DFT results

4H-silicon carbide, complex formed by the carbon self-interstitial and antisite silicon on the carbon sublattice, 4H polytype, charge +1, spin 1/2, on the quasi-cubic site of C, about Cs symmetry, nucleus: Si with 3 C at 1.85 to 1.87 Å and 1 Si at 2.18 Å, 2.93 Å from the atom with the most spin, mean of 2 alike
functional: PBEsol on HSE06 geometries
remark: this charge is never the stable one
net spin on the atom (in its Voronoi cell): 0.046 electrons

reaction CH₃COOH + SiF(NHSiH₃)₃ → SiF(NHSiH₃)₂(OC(O)(CH₃)) + SiH₃(NH₂) in aqueous solution, 1 M in pure H2O, no dissociation, no explicit solvent waters
functional: r2SCAN-D4/SMD//B3LYP-D4
remark: checked against only a few measurements
Gibbs energy of reaction at 25 °C: -13.5 kJ/mol

fluorinated wurtzite ZnO(101̄0) with 11.9 F per nm², reacted MoF6 (split into F5MoO (with O from the slab, on Zn) and F (on Zn)), areal coverage of 0.75 per square nanometer
functional: r2SCAN on r2SCAN+rVV10 geometries
remark: the surface is metastable, as it has a lower form; other products may be lower
shift of the vacuum level by the adsorbate (relative to the adsorbate-free surface): -0.09 eV

clean Si(111)-2×2 with adatoms, reaction GeH3SiH3(g) → GeH3* + SiH3* (dissociative adsorption; GeH3 goes to the Si adatom and SiH3 to the Si rest atom) at an adatom and the nearest rest atom (bare Si and bare Si), 1.54 nm² cell
functional: RPBE//r2SCAN+rVV10
remark: not checked against measurements
adsorption energy before reaction (negative if bound): 0.19 eV
reaction energy (from the separated reactants to the product): -1.49 eV

a-Ga-Zn-O (cation ratio Ga:Zn = 2:1), O atom (bonded to 3 Ga at 1.79 to 2.08 Å), quenched structure 4, no defects
functional: r2SCAN with semicore states
remark: such values missed their lab check; a learned potential made the glass
quadrupole coupling C_Q of ¹⁷O: 4.67 MHz

Re in P63/mmc, Mn on Re's site
functional: RPBE on r2SCAN geometries
magnetic moment of Mn: 1.95 μB

reaction CH3OH* → CH3* + OH* on Ru(10-15) precovered with 1.2 dmpd per nm², 1.69 nm² cell, dmpd: 2,4-dimethylpentadienyl
functional: rev-vdW-DF2
remark: this method missed its lab check on clean surfaces' barriers; the clean surface was searched harder than the layer; the clean surface's cell may differ in width
energy of the transition state less that on the clean surface, both relative to the gas: 0.29 eV

amorphous In-Ga-Zn-O (In:Ga:Zn = 5:1:6), O atom (bonded to 2 In and 2 Zn at 1.99 to 2.47 Å), quenched structure 6, no defects
functional: r2SCAN with semicore states
remark: such values missed their lab check; a learned potential made the glass
quadrupole coupling C_Q of ¹⁷O: 3.16 MHz

reaction ScBr3* + SiH3* → ScBr2* + SiH3Br* on Sc/Si-terminated ScSi(010) (axes c < a < b)
functional: harmonic transition-state theory on r2SCAN+rVV10//rev-vdW-DF2
remark: the same calculation in rev-vdW-DF2 missed its lab check on barriers; no saddle, and the path may rise further
log10 of the forward rate constant in s⁻¹ (200 °C, per site at unit coverages): -9.9
log10 of the forward rate constant in s⁻¹ (300 °C, per site at unit coverages): -6.1
log10 of the forward rate constant in s⁻¹ (400 °C, per site at unit coverages): -3.4
log10 of the backward rate constant in s⁻¹ (300 °C, per site at unit coverages): 9.0

monoclinic zirconium dioxide in P2₁/c, #14, platinum substituting for zirconium, net magnetization 1 μB (q = -3), 0 μB (q = -4), metastable geometry for q = -4
functional: r2SCAN
remark: one charge is never the lowest (negative U); it has rearranged away from the named sites; such values missed their lab check
relaxation energy (charge -3, from the geometry of charge -4): 1.44 eV
Huang Rhys factor (charge -3, from the geometry of charge -4): 77
effective phonon energy (charge -3, along the -3/-4 configuration coordinate): 16 meV
effective phonon energy (charge -4, along the -3/-4 configuration coordinate): 18 meV

the reaction cyclo[CCH2CHCHCHCH2CH2CH]* → cyclo[CCHCH2CH2CHCHCHCH]* + H* on Al/Cu-terminated θ-CuAl2(101)
functional: optB88-vdW//rev-vdW-DF2
remark: the same calculation in rev-vdW-DF2 missed its lab check
activation barrier from the adsorbed reactant: 1.18 eV

interstitial hydrogen in amorphous indium hafnium zinc oxide (In:Hf:Zn = 3:1:2), 145-atom supercell, sample 2, E_F at the CBM, referenced to ½H₂
functional: HISS
remark: a learned potential made the glass; the activation energy is too high, to judge by measurements on In-Ga-Zn oxides
lowest formation energy plus long-range migration barrier (charge +1): 0.78 eV

amorphous In-Ga-Zn-O (In:Ga:Zn = 1:4:1), In atom (neighbours O at 2.03, 2.09, 2.14, 2.24 and 2.46 Å; nearest metal Ga at 3.19 Å; 2.17 Å from the defect) at an O vacancy with one H 2.3 Å away (charge 0; as H on metal; the missing O was bonded to 1 In and 2 Ga; the metals nearest to the vacant site are Ga at 1.7 Å, Ga at 2.0 Å, In at 2.2 Å, Zn at 3.1 Å and Ga at 3.2 Å)
functional: LAK on r2SCAN geometries
remark: a learned potential made the glass; this form is never the stable one in HSE06
net s spin on the atom (in its PAW sphere): 0.005 electrons
net p spin on the atom (in its PAW sphere): 0.003 electrons
net d spin on the atom (in its PAW sphere): 0.003 electrons

Mo(110) (clean), band of the antisymmetric deformation of CH3 bonded to Al (2 modes per cell) at the reacting site after the step AlMe2(OiPr) → AlMe(OiPr)* + Me*, computational cell 1.1 nm² in area
functional: r2SCAN+rVV10
remark: not checked against measurements; the product may have lower forms
infrared intensity (per cell, field normal to the surface): 0.3 km/mol

hydroxylated monoclinic HfO₂(1̄11) with 2.3 terminal and 2.3 bridging OH/nm², reaction O-H* + WF6 → O-WF5* + HF (first ligand exchange), slab model with a 1.31 nm² lateral cell
functional: r2SCAN+rVV10
remark: a surface atom is also pulled from its site; other bonds change too
zero-point correction to the reaction energy (from the separated reactants to the separated products): -0.05 eV

B substituting for Si near the interface between Si₄O₅N₂ and Si(001), 3.5 angstroms inside the silicon from interface 1
functional: HSE06
remark: one site in one model; shallow levels aren't counted
stable charge across the gap of Si: -1 e